Calculated properties

Calculations on calcium replacing magnesium (CaMg) (site 3 of 3) in Mg5Pd4Sn (P4/mmm) (sublattice concentration 1/20) with SevenNet-l3i5 (machine-learned potential) yield a substitution energy of -0.22 eV.
Calculations on iridium replacing platinum (IrPt) in CoPtNi2 (P4mm) (sublattice concentration 1/8) with DFT (r2SCAN) yield a substitution energy of 0.41 eV.
Calculations on iodine replacing sulfur (IS) (site 1 of 2) in Pt2SSe2Te (Cm) (sublattice concentration 1/6) with optB88-vdW (remark: doubtful: it includes the strain energy of another functional's geometry) yield a substitution energy of 0.56 eV.
Calculations on yttrium replacing calcium (YCa) in ordered Sr0.8Ca0.2O (I4/m) (sublattice concentration 1/4) with TM (remark: doubtful: it includes the strain energy of another functional's geometry) yield a substitution energy of -0.08 eV.